Computed values

According to hybrid DFT (HSE06), the Li-Zr pair (Li_Ga–Zr_Ga) in beta-gallium oxide (charge 0, spin 1/2, on the Ga site with 4 O at a mean 1.84 Å and the Ga site with 6 O at a mean 2.00 Å, about C1 symmetry, nucleus: Ga with 4 O at 1.83 to 1.86 Å, 3.29 Å from the atom with the most spin) (remark: the isotropic part lacks core polarization) has a ⁶⁹Ga isotropic hyperfine coupling of -17.0 MHz and an anisotropic part (A∥ − a_iso)/2 of the ⁶⁹Ga hyperfine interaction of 0.48 MHz. At the PBEsol on HSE06 geometries level, the Cd-Cd pair (Cd_Ga–Cd_Ga) in GaN (gallium nitride) (charge -1, spin 1/2, about Cs symmetry, nucleus: Ga with 4 N at 1.90 to 1.96 Å, 3.09 Å from the atom with the most spin) (remark: the isotropic part lacks core polarization) shows a ⁶⁹Ga isotropic hyperfine coupling of -16.2 MHz and an anisotropic part (A∥ − a_iso)/2 of the ⁶⁹Ga hyperfine interaction of -0.33 MHz.